Simulation summary

When the (110) facet of Zr$_2$VN$_2$ (C2/m, #12) (4.1 Å film) is calculated with PET-MAD-S 1.6 (machine-learned potential), the γ$_{surf}$ is 2.55 J/m2. We ran HSE06 on the (10$\bar{1}$0) facet of Ti$_3$MoAl$_2$ (P$\bar{3}$m1, #164) (3.9 Å film) (remark: doubtful: it includes the strain energy of another functional's geometry) and found that its γ$_{surf}$ is 2.48 J/m2. We ran r²SCAN+SOC on the (001) facet of Ta$_4$SiSe$_8$ (F$\bar{4}$3m, #216) (10.3 Å film) and found that its γ$_{surf}$ is 0.26 J/m2. We ran r2SCAN on the (110) facet of Y$_2$Pd$_2$Cu$_3$ (C2/m, #12) (7.7 Å film) and found that its γ$_{surf}$ is 1.52 J/m2.